Formula	Space group	Case	Functional	Remark	Result
hexagonal cobalt	No. 194	uniaxial deformation normal to the (0001) planes, Poisson effect suppressed	DFT (PBEsol)	past the first instability in PBEsol	deformation energy ΔE at 30% strain in tension 625.9 meV per atom
the gas-phase ligand exchange GaF3 + SiH(CH3)3 → GaHF2 + SiF(CH3)3	-	-	CCSD(T)//ωB97X-D3(BJ)	not checked against measurements; its basis overbinds saddles with such heavy atoms, so the barrier is probably too low	Δ‡H at 298 K (singlet PES, referenced to separated reactants) -16.5 kJ mol⁻¹
the reaction NiCp2* + O* → Ni(cyclo[CCHCHCHCH])(Cp)* + OH* on Ni(111)	-	-	harmonic transition-state theory on rev-vdW-DF2	this method missed its lab check on barriers; an adsorbate's ring lies on the surface, and has nearly left its metal	log10 of the reverse rate constant in s⁻¹ at 300 °C, per site at unit coverages -9.4
a-InGaZnO (In:Ga:Zn = 1:2:1)	-	O atom (bonded to 2 Ga and 1 Zn; 3.97 Å from the defect) at an O vacancy holding one H (charge +1; as H on metal; the missing O was bonded to 2 Ga and 1 Zn; nearest metals Ga at 1.7 Å, Zn at 2.2 Å, Ga at 2.9 Å, Ga at 3.0 Å and Zn at 3.3 Å)	r2SCAN meta-GGA	not checked against measurements; a learned potential made the glass; includes a lasting rearrangement of the glass; without the cell's charged background, about 0.2 eV higher per unit of positive charge; with the core hole its sign may differ	initial-state O 1s core-level shift (CLS) from the mean O binding energy in the defect-free film -0.28 eV; initial-state contribution to the O 1s binding energy shift, referenced to the same atom with no defect present 0.34 eV
SiH₃CH₃(a) → SiH₂CH₃(a) + H(a) on Si-terminated TaSi₂(101̄2) predosed to a coverage of 7.9 Br atoms/nm²	-	supercell area of 1.53 nm²	RPBE//rev-vdW-DF2	the surface itself rearranges; the layer rearranges into a higher form than its reference, and a lower one may exist; the layer has a lower arrangement that the search missed; may include a further rebuilding of the surface; only an estimate, as no saddle converged	transition-state energy relative to the separately adsorbed products 0.93 eV
interstitial H in amorphous In-Ga-Mg-O with an In:Ga:Mg atomic ratio of 1:1:1	-	averaged over O sites with 2 Ga + 1 Mg neighbours	r2SCAN meta-GGA	a learned potential made the glass; not checked against measurements	energy relative to the mean O site, charge state +1 -0.01 eV
amorphous SiO₂ surface with OH at an areal density of 4.1 nm⁻²	-	Cl atom (in a molecule with no bond to the surface; bonded to Si; one of 2 alike) of intact adsorbed SiMe2Cl2, adsorbed at a surface density of 0.69 × 10¹⁴ per cm²	r2SCAN on r2SCAN+rVV10 geometries	one small patch, and a learned potential made the glass; the surface is metastable, as it has a lower form	Bader charge on Cl in the ground state -0.76 e; Bader charge of Cl with the core hole (hole charge included) 0.01 e; ΔN_Bader of the adsorbate (core-hole state minus ground state, overestimates charge transfer) 0.05; CLS_max − CLS_min for Cl 2p3/2 over like atoms (initial state) 0.10 eV
SiHCl₃ on hydroxylated bixbyite In₂O₃(111) with 3.4 bridging OH per nm²	-	coverage 0.56 per nm², reacted: split into SiCl3 (on O) and H (on O), 1 Si-H bond opened	rev-vdW-DF2//r2SCAN+rVV10	not checked against measurements; electrons probably enter the slab's conduction band, so it's sensitive to the cell and method; other products may be lower	energy of reactive adsorption from the gas phase, negative for exothermic adsorption -1.79 eV
β-gallium oxide	-	Sr_Ga, Ga site with 6 O ligands, mean bond length 2.00 Å, net spin moment 1 μB when the charge is 0 and 0 μB when it is -1	HISS	the same atoms are lower as another defect; the host also self-traps holes; such barriers missed their lab check, and real ones can be far lower	Marcus activation energy for hole capture by the defect in charge state -1 0.00 eV
bare Cu(110)	-	ordered monolayer of the carboxylic acid C19H38O2 (R-COOH → RCOO* + ½ H2, R = octadecyl), 4.46 molecules per nm², 2 per cell	rev-vdW-DF2	this kind of calculation missed its lab check; such tilts were far too large	tail tilt ⟨θ⟩ from the surface normal 38 °
isolated pyridine adduct MoCl₅(py) with one Cl atom split off to give MoCl₄(py)	-	py: pyridine	B2GP-PLYP-D3(BJ)//ωB97X-D3(BJ)	not checked against measurements	energy required to break the bond at T = 0 K 2.03 eV
amorphous gallium zinc oxide with an atomic Ga:Zn ratio of 1:1	-	O atom (bonded to 1 Ga and 3 Zn; to 2 Ga and 2 Zn without the defect; 4.00 Å from the defect) at an O vacancy with one H 3.9 Å away (charge -1; as H on metal; the missing O was bonded to 3 Ga; the metals nearest to the vacant site are Ga at 1.3 Å, Ga at 1.5 Å, Zn at 1.8 Å, Zn at 3.2 Å and Zn at 3.3 Å)	r2SCAN meta-GGA	not checked against measurements; a learned potential made the glass; metals trap two of the electrons; without the cell's charged background, about 0.2 eV higher per unit of positive charge; with the core hole its sign may differ	initial-state O 1s core-level shift (CLS) from the mean O binding energy in the defect-free film -0.30 eV; initial-state contribution to the O 1s binding energy shift, referenced to the same atom with no defect present -0.46 eV